Relaxed structures from a DFT study of the reaction CoCl2* → CoCl* + Cl* on Si-terminated CoSi2(111) precovered with 5.4 CH3 per nm²

They can include metastable forms and reference structures, such as a clean host or a free molecule. Learned potentials proposed many of the starting structures, and made any amorphous part.

A slab (C6Co36H18Si72), relaxed in rev-vdW-DF2 with the first 54 atoms held:
132
Lattice="11.3475 0 0 -5.6737 9.8272 0 0 0 27.5" pbc="T T F"
Si 0 2.184 6
Si 3.783 2.184 6
Si 7.565 2.184 6
Si -1.891 5.46 6
Si 1.891 5.46 6
Si 5.674 5.46 6
Si -3.782 8.735 6
Si 0 8.735 6
Si 3.783 8.735 6
Co 1.891 1.092 6.772
Co 5.674 1.092 6.772
Co 9.456 1.092 6.772
Co 0 4.368 6.772
Co 3.783 4.368 6.772
Co 7.565 4.368 6.772
Co -1.891 7.643 6.772
Co 1.891 7.643 6.772
Co 5.674 7.643 6.772
Si 0 0 7.544
Si 3.783 0 7.544
Si 7.565 0 7.544
Si -1.891 3.276 7.544
Si 1.891 3.276 7.544
Si 5.674 3.276 7.544
Si -3.783 6.552 7.544
Si 0 6.552 7.544
Si 3.783 6.552 7.544
Si 1.891 1.092 9.088
Si 5.674 1.092 9.088
Si 9.456 1.092 9.088
Si 0 4.368 9.088
Si 3.783 4.368 9.088
Si 7.565 4.368 9.088
Si -1.891 7.643 9.088
Si 1.891 7.643 9.088
Si 5.674 7.643 9.088
Co 0 0 9.861
Co 3.783 0 9.861
Co 7.565 0 9.861
Co -1.891 3.276 9.861
Co 1.891 3.276 9.861
Co 5.674 3.276 9.861
Co -3.783 6.552 9.861
Co 0 6.552 9.861
Co 3.783 6.552 9.861
Si 0 2.184 10.633
Si 3.783 2.184 10.633
Si 7.565 2.184 10.633
Si -1.891 5.46 10.633
Si 1.891 5.46 10.633
Si 5.674 5.46 10.633
Si -3.782 8.735 10.633
Si 0 8.735 10.633
Si 3.783 8.735 10.633
Si 0.015 0.03 12.149
Si 3.797 0.025 12.141
Si 7.58 0.03 12.148
Si -1.878 3.288 12.135
Si 1.901 3.281 12.14
Si 5.689 3.281 12.14
Si -3.769 6.569 12.134
Si 0.012 6.569 12.133
Si 3.795 6.558 12.142
Co 0.002 2.215 13.04
Co 3.794 2.208 13.031
Co 7.586 2.215 13.041
Co -1.88 5.502 13.007
Co 1.9 5.487 12.998
Co 5.687 5.487 13.001
Co -3.774 8.773 13.009
Co 0.018 8.773 13.009
Co 3.795 8.761 12.979
Si 0.001 4.389 13.525
Si 3.791 4.377 13.535
Si 7.583 4.389 13.524
Si -1.881 7.667 13.519
Si 1.895 7.652 13.535
Si 5.692 7.653 13.532
Si 1.903 1.112 13.566
Si 5.681 1.112 13.568
Si 9.467 1.096 13.584
Si 3.795 7.961 15.182
Si 0.013 1.41 15.296
Si 3.795 1.403 15.335
Si 7.582 1.412 15.297
Si -1.877 4.66 15.301
Si 1.873 4.67 15.263
Si 5.715 4.664 15.262
Si -3.741 7.928 15.259
Si -0.015 7.936 15.261
Co 0.008 3.563 15.603
Co 3.792 3.592 15.639
Co 7.585 3.564 15.603
Co -1.876 6.817 15.59
Co 1.896 0.267 15.664
Co 5.699 0.276 15.669
Co 9.472 0.278 15.74
Co 5.675 6.845 15.663
Co 1.913 6.852 15.671
Si 3.796 5.763 16.444
Si 1.898 9.035 16.476
Si 5.697 9.032 16.47
Si 1.895 2.481 16.629
Si 5.694 2.483 16.629
Si 0.004 5.744 16.622
Si 7.589 5.742 16.618
Si -1.876 9.004 16.623
Si 9.47 2.492 16.653
C 1.904 2.498 18.528
C 5.67 2.533 18.528
C 0.106 5.834 18.514
C 7.49 5.843 18.511
C -1.865 9.047 18.522
C 9.462 2.456 18.55
H 1.121 5.569 18.845
H 7.186 6.859 18.805
H 3.391 0.17 18.883
H 1.266 1.69 18.915
H 5.061 1.708 18.922
H 8.741 1.699 18.894
H -0.892 2.176 18.929
H 2.922 2.358 18.914
H 6.687 2.432 18.93
H 1.525 3.458 18.904
H 5.24 3.484 18.879
H 6.731 5.142 18.885
H -0.101 6.86 18.85
H -2.479 8.231 18.927
H -0.839 8.947 18.905
H 9.181 3.431 18.974
H -0.615 5.154 18.992
H -2.892 5.611 18.983
